## amorphous InGaZnO4 of low density (5.24 g/cm³), H atom (neighbours Zn at 1.62 Å (which has 3 O), Ga at 1.67 Å (3 O); nearest O at 2.49 and 2.74 Å) at an O vacancy holding one H (charge +1; as H on metal; the missing O was bonded to 1 Ga and 2 Zn; nearest metals Ga at 1.6 Å, Zn at 2.0 Å, Zn at 2.1 Å, Zn at 3.4 Å and Ga at 3.6 Å)
HSE06 on r²SCAN geometries results
remark: such values missed their lab check, which had only other elements; a learned potential made the glass
²H C_Q: 0.094 MHz
quadrupole asymmetry parameter η: 0.26